DFT results

formula, symmetry, case, theory, remark, result
Ruddlesden-Popper Sr3Fe2O6, -, "[001], [110] shear strain component = +1.5%", PBEsol, not the ground state, lowest zone-centre optic mode frequency (negative when imaginary) 88.01 cm⁻¹
Mo3IrCuAl3, P3m1, -, TM, -, calculated electronic band gap 0.0 eV